optPBE-vdW predicts that Y₃Cu₂In₃ [P-62m] has a density of states within about 0.2 eV of the Fermi level of 0.610 states/eV per atom. r2SCAN meta-GGA predicts that Sn₂Si₂CGe₃ [Cmm2] has a density of states within about 0.2 eV of the Fermi level of 0.111 states/eV per atom. DFT-LDA gives SrAlB₂O₆ [R-3] (under an applied pressure of 2 GPa) a density of states within about 0.2 eV of the Fermi level of 0.853 states/eV per atom. DFT (PBEsol) gives Sn5Pb3Si2 [Imm2] (-4.5% biaxial strain in the (010) plane, other dimensions held) a density of states within about 0.2 eV of the Fermi level of 0.152 states/eV per atom, an energy relative to the unstrained cell of 43.98 meV/atom and a mean in-plane stress, positive in tension of -5.140 GPa.